Simulation summary

r2SCAN with semicore states run on melt-quenched amorphous InGaZnO₄ (quench rate 270 K/ps), O atom (bonded to 1 In, 1 Ga and 1 Zn at 1.82 to 2.21 Å), defect-free quenched configuration #6 (remark: such values missed their lab check; a learned potential made the glass) finished: NQCC C_Q for ¹⁷O = 5.51 MHz